CdTe₂ (space group Pa3̄), temperature: 600, carriers: holes, doping: 19 by r2SCAN meta-GGA => p-type power factor anisotropy at 600 K (AMSET, best-axis peak over worst-axis value at the same doping) 1.0, figure of merit zT at 600 K and optimal hole doping, using an assumed value of κl 0.85, DP constant for holes 2.7 eV, ε∞ used in AMSET 12.6